First-principles data

## monoclinic BaCsSb$_4$ (Pm), neutral antisite cesium on the barium sublattice (CsBa), 36-atom supercell, elemental reference states
PET-OMAD-S (machine-learned potential) results
defect formation energy: 1.81 eV

## super-Cmcm indium antimonide, neutral indium vacancy (VIn) (site 2 of 2), In-rich case, periodic cell with 24 atoms
BLYP results
remark: doubtful: it includes the strain energy of another functional's geometry
defect formation energy: -0.29 eV

## δ-molybdenum mononitride (P6$_3$mc), neutral carbon in an interstitial position (C$_{i}$), Mo-rich case, periodic cell with 32 atoms
DFT (PBE) results
defect formation energy: 3.62 eV

## tetragonal SnMg$_2$SiN$_4$ (I$\bar{4}$), neutral antisite magnesium on the tin sublattice (MgSn), 32-atom supercell, elemental reference states
SCAN results
remark: doubtful: it includes the strain energy of another functional's geometry
defect formation energy: 1.79 eV

## trigonal MoW$_3$S$_2$Se$_6$ (P3m1), neutral selenium vacancy (VSe) (site 6 of 6), 36-atom supercell, elemental reference states
optB88-vdW results
remark: doubtful: it includes the strain energy of another functional's geometry
defect formation energy: 2.49 eV

## monoclinic NbTaY$_2$O$_8$ (C2), neutral yttrium vacancy (VY) (site 1 of 2), 24-atom supercell, elemental reference states
MACE-MPA-0+D3(BJ) (machine-learned potential) results
defect formation energy: 13.15 eV

## trigonal SnSi$_3$Ge$_4$ (P3m1), neutral silicon vacancy (VSi) (site 1 of 3), 32-atom supercell, elemental reference states
DFT (PBEsol) results
defect formation energy: 2.72 eV

## monoclinic ZnHg$_4$Te$_5$ (Cm), neutral tellurium vacancy (VTe) (site 1 of 5), 30-atom supercell, elemental reference states
DFT (PBEsol) results
remark: doubtful
defect formation energy: 1.52 eV